First-principles data

tetragonal FeCo2Ir2ZnGa2 (P4/mmm), 2 + 2 superlattice by r2SCAN meta-GGA -> C13 165.0 GPa, C33 273.2 GPa, C44 124.4 GPa, largest atomic spin magnetic moment 3.160 Bohr magnetons, orbital magnetic moment of the most magnetic element 0.050 Bohr magnetons, νH 0.296
tetragonal InSn (P4/mmm), 1 + 1 superlattice by PET-OMat-S (machine-learned potential) -> atomic volume 28 Å3/atom
hexagonal TaNbS4 (P-6m2), 1 + 1 superlattice by DFT-LDA -> electronic DOS in a window of about ±0.4 eV centered on the Fermi energy 0.685 states/eV per atom
tetragonal CuCd5 (P4/mmm) by r2SCAN meta-GGA -> density 8.765 g cm⁻³, average nearest-neighbour interatomic distance 2.928 Å, unit-cell parameter a 3.099 Å, lattice parameter c 12.34 Å, average nearest-neighbor distance around Cu (CN = 12) 2.871 Å
cubic Ba2RuNbO6 (Fm-3m) by GGA-PBEsol -> electronic DOS in a window of about ±0.4 eV centered on the Fermi energy 0.336 states/eV per atom, near-EF spin polarization -41.48 %, largest atomic spin magnetic moment 0.739 Bohr magnetons
monoclinic ZrSeS (P2/m) by rev-vdW-DF2 -> enthalpy of formation -1.5 eV/atom
MnP-type IrSi by HSEsol -> electronic DOS in a window of about ±0.4 eV centered on the Fermi energy 0.283 states/eV per atom
Co2AsTe2, 2D form by r2SCAN+rVV10 -> enthalpy of formation -0.1 eV/atom